{"formula": "lithium–vanadium neutral-atom pair in isolation", "case": "lowest state found, impact parameter b = 0, vs. E_cm", "xc": "scalar-relativistic LDA", "remark": "not checked against measurements", "minimum internuclear distance at a collision energy of 1000 eV [Å]": 0.2551, "minimum internuclear distance at a collision energy of 3000 eV [Å]": 0.1414}
{"formula": "argon–titanium neutral-atom pair in isolation", "case": "lowest state found, impact parameter b = 0, vs. E_cm", "xc": "scalar-relativistic Hartree-Fock", "remark": "not checked against measurements", "minimum internuclear distance at a collision energy of 1 eV [Å]": 2.486, "minimum internuclear distance at a collision energy of 3 eV [Å]": 2.022, "minimum internuclear distance at a collision energy of 10 eV [Å]": 1.650, "minimum internuclear distance at a collision energy of 30 eV [Å]": 1.321, "minimum internuclear distance at a collision energy of 100 eV [Å]": 0.966, "minimum internuclear distance at a collision energy of 300 eV [Å]": 0.720}
{"formula": "an isolated pair of neutral Li and Si atoms", "case": "lowest electronic state found, head-on collision, by centre-of-mass energy", "xc": "scalar-relativistic MP2", "remark": "not checked against measurements", "minimum internuclear distance at a collision energy of 1000 eV [Å]": 0.2049, "minimum internuclear distance at a collision energy of 3000 eV [Å]": 0.1073}
{"formula": "oxygen–platinum neutral-atom pair in isolation", "case": "lowest state found, impact parameter b = 0, vs. E_cm", "xc": "scalar-relativistic ωB97M-V", "remark": "not checked against measurements", "minimum internuclear distance at a collision energy of 300 eV [Å]": 0.688, "minimum internuclear distance at a collision energy of 1000 eV [Å]": 0.4898, "minimum internuclear distance at a collision energy of 3000 eV [Å]": 0.3316}
{"formula": "palladium–lutetium neutral-atom pair in isolation", "case": "lowest state found, impact parameter b = 0, vs. E_cm", "xc": "scalar-relativistic LDA", "remark": "not checked against measurements", "minimum internuclear distance at a collision energy of 1000 eV [Å]": 0.712, "minimum internuclear distance at a collision energy of 3000 eV [Å]": 0.527}
{"formula": "iron–indium neutral-atom pair in isolation", "case": "lowest state found, impact parameter b = 0, vs. E_cm", "xc": "scalar-relativistic Hartree-Fock", "remark": "not checked against measurements", "minimum internuclear distance at a collision energy of 1000 eV [Å]": 0.612, "minimum internuclear distance at a collision energy of 3000 eV [Å]": 0.4367}
{"formula": "titanium–technetium neutral-atom pair in isolation", "case": "lowest state found, impact parameter b = 0, vs. E_cm", "xc": "scalar-relativistic LDA", "remark": "not checked against measurements", "minimum internuclear distance at a collision energy of 1000 eV [Å]": 0.582, "minimum internuclear distance at a collision energy of 3000 eV [Å]": 0.401}
{"formula": "argon–strontium neutral-atom pair in isolation", "case": "lowest state found, impact parameter b = 0, vs. E_cm", "xc": "scalar-relativistic r²SCAN", "remark": "not checked against measurements", "minimum internuclear distance at a collision energy of 1000 eV [Å]": 0.543, "minimum internuclear distance at a collision energy of 3000 eV [Å]": 0.370}
{"formula": "an isolated pair of neutral Sc and Kr atoms", "case": "lowest electronic state found, head-on collision, by centre-of-mass energy", "xc": "scalar-relativistic r²SCAN", "remark": "not checked against measurements", "minimum internuclear distance at a collision energy of 1000 eV [Å]": 0.549, "minimum internuclear distance at a collision energy of 3000 eV [Å]": 0.3802}
{"formula": "nickel–molybdenum neutral-atom pair in isolation", "case": "lowest state found, impact parameter b = 0, vs. E_cm", "xc": "scalar-relativistic CCSD(T)", "remark": "not checked against measurements; a point of its curve is missing", "minimum internuclear distance at a collision energy of 1000 eV [Å]": 0.597}
{"formula": "gallium–technetium neutral-atom pair in isolation", "case": "lowest state found, impact parameter b = 0, vs. E_cm", "xc": "scalar-relativistic PBE0", "remark": "not checked against measurements", "minimum internuclear distance at a collision energy of 1 eV [Å]": 1.845, "minimum internuclear distance at a collision energy of 3 eV [Å]": 1.750, "minimum internuclear distance at a collision energy of 10 eV [Å]": 1.573, "minimum internuclear distance at a collision energy of 30 eV [Å]": 1.350, "minimum internuclear distance at a collision energy of 100 eV [Å]": 1.077, "minimum internuclear distance at a collision energy of 300 eV [Å]": 0.837}
{"formula": "an isolated pair of neutral Cs and Bi atoms", "case": "lowest electronic state found, head-on collision, by centre-of-mass energy", "xc": "scalar-relativistic ωB97M-V", "remark": "not checked against measurements; lacks spin-orbit coupling, which matters here", "minimum internuclear distance at a collision energy of 1 eV [Å]": 2.537, "minimum internuclear distance at a collision energy of 3 eV [Å]": 2.308, "minimum internuclear distance at a collision energy of 10 eV [Å]": 2.008, "minimum internuclear distance at a collision energy of 30 eV [Å]": 1.704, "minimum internuclear distance at a collision energy of 100 eV [Å]": 1.360}
{"formula": "chlorine–cadmium neutral-atom pair in isolation", "case": "lowest state found, impact parameter b = 0, vs. E_cm", "xc": "scalar-relativistic LDA", "remark": "not checked against measurements", "minimum internuclear distance at a collision energy of 1000 eV [Å]": 0.571, "minimum internuclear distance at a collision energy of 3000 eV [Å]": 0.3879}
{"formula": "aluminum–rhodium neutral-atom pair in isolation", "case": "lowest state found, impact parameter b = 0, vs. E_cm", "xc": "scalar-relativistic CCSD(T)", "remark": "not checked against measurements", "minimum internuclear distance at a collision energy of 1 eV [Å]": 1.638, "minimum internuclear distance at a collision energy of 3 eV [Å]": 1.567, "minimum internuclear distance at a collision energy of 10 eV [Å]": 1.419, "minimum internuclear distance at a collision energy of 30 eV [Å]": 1.228, "minimum internuclear distance at a collision energy of 100 eV [Å]": 0.988, "minimum internuclear distance at a collision energy of 300 eV [Å]": 0.751}
{"formula": "manganese–barium neutral-atom pair in isolation", "case": "lowest state found, impact parameter b = 0, vs. E_cm", "xc": "scalar-relativistic PBE0", "remark": "not checked against measurements", "minimum internuclear distance at a collision energy of 1000 eV [Å]": 0.620, "minimum internuclear distance at a collision energy of 3000 eV [Å]": 0.4454}
{"formula": "sulfur–osmium neutral-atom pair in isolation", "case": "lowest state found, impact parameter b = 0, vs. E_cm", "xc": "scalar-relativistic r²SCAN", "remark": "not checked against measurements; lacks spin-orbit coupling, which matters here", "minimum internuclear distance at a collision energy of 1 eV [Å]": 1.616, "minimum internuclear distance at a collision energy of 3 eV [Å]": 1.564, "minimum internuclear distance at a collision energy of 10 eV [Å]": 1.446, "minimum internuclear distance at a collision energy of 30 eV [Å]": 1.277, "minimum internuclear distance at a collision energy of 100 eV [Å]": 1.044}
{"formula": "pair of neutral Hf atoms in vacuum", "case": "lowest state found, impact parameter b = 0, vs. E_cm", "xc": "scalar-relativistic LDA", "remark": "not checked against measurements; lacks spin-orbit coupling, which matters here", "minimum internuclear distance at a collision energy of 1 eV [Å]": 1.818, "minimum internuclear distance at a collision energy of 3 eV [Å]": 1.749, "minimum internuclear distance at a collision energy of 10 eV [Å]": 1.607, "minimum internuclear distance at a collision energy of 30 eV [Å]": 1.424, "minimum internuclear distance at a collision energy of 100 eV [Å]": 1.183}
{"formula": "silicon–iron neutral-atom pair in isolation", "case": "lowest state found, impact parameter b = 0, vs. E_cm", "xc": "scalar-relativistic Hartree-Fock", "remark": "not checked against measurements", "minimum internuclear distance at a collision energy of 1000 eV [Å]": 0.451, "minimum internuclear distance at a collision energy of 3000 eV [Å]": 0.2976}
{"formula": "an isolated pair of neutral Zn and Se atoms", "case": "lowest electronic state found, head-on collision, by centre-of-mass energy", "xc": "scalar-relativistic PBE0", "remark": "not checked against measurements", "minimum internuclear distance at a collision energy of 1000 eV [Å]": 0.581, "minimum internuclear distance at a collision energy of 3000 eV [Å]": 0.4044}
{"formula": "an isolated pair of neutral Mg and Re atoms", "case": "lowest electronic state found, head-on collision, by centre-of-mass energy", "xc": "scalar-relativistic PBE0", "remark": "not checked against measurements", "minimum internuclear distance at a collision energy of 300 eV [Å]": 0.769, "minimum internuclear distance at a collision energy of 1000 eV [Å]": 0.543, "minimum internuclear distance at a collision energy of 3000 eV [Å]": 0.3754}
{"formula": "calcium–rubidium neutral-atom pair in isolation", "case": "lowest state found, impact parameter b = 0, vs. E_cm", "xc": "scalar-relativistic PBE0", "remark": "not checked against measurements", "minimum internuclear distance at a collision energy of 1 eV [Å]": 2.900, "minimum internuclear distance at a collision energy of 3 eV [Å]": 2.302, "minimum internuclear distance at a collision energy of 10 eV [Å]": 1.817, "minimum internuclear distance at a collision energy of 30 eV [Å]": 1.454, "minimum internuclear distance at a collision energy of 100 eV [Å]": 1.096, "minimum internuclear distance at a collision energy of 300 eV [Å]": 0.815}
{"formula": "potassium–strontium neutral-atom pair in isolation", "case": "lowest state found, impact parameter b = 0, vs. E_cm", "xc": "scalar-relativistic MP2", "remark": "not checked against measurements", "minimum internuclear distance at a collision energy of 1 eV [Å]": 3.013, "minimum internuclear distance at a collision energy of 3 eV [Å]": 2.408, "minimum internuclear distance at a collision energy of 10 eV [Å]": 1.859, "minimum internuclear distance at a collision energy of 30 eV [Å]": 1.471, "minimum internuclear distance at a collision energy of 100 eV [Å]": 1.102, "minimum internuclear distance at a collision energy of 300 eV [Å]": 0.817}
{"formula": "gallium–zirconium neutral-atom pair in isolation", "case": "lowest state found, impact parameter b = 0, vs. E_cm", "xc": "scalar-relativistic PBE0", "remark": "not checked against measurements", "minimum internuclear distance at a collision energy of 1 eV [Å]": 1.986, "minimum internuclear distance at a collision energy of 3 eV [Å]": 1.847, "minimum internuclear distance at a collision energy of 10 eV [Å]": 1.618, "minimum internuclear distance at a collision energy of 30 eV [Å]": 1.365, "minimum internuclear distance at a collision energy of 100 eV [Å]": 1.079, "minimum internuclear distance at a collision energy of 300 eV [Å]": 0.830}
{"formula": "an isolated pair of neutral Kr atoms", "case": "lowest electronic state found, head-on collision, by centre-of-mass energy", "xc": "scalar-relativistic ωB97M-V", "remark": "the same calculation in r2SCAN missed its lab check on noble gases' repulsion below 80 eV", "minimum internuclear distance at a collision energy of 1 eV [Å]": 2.670, "minimum internuclear distance at a collision energy of 3 eV [Å]": 2.341, "minimum internuclear distance at a collision energy of 10 eV [Å]": 1.950, "minimum internuclear distance at a collision energy of 30 eV [Å]": 1.571, "minimum internuclear distance at a collision energy of 100 eV [Å]": 1.173, "minimum internuclear distance at a collision energy of 300 eV [Å]": 0.876}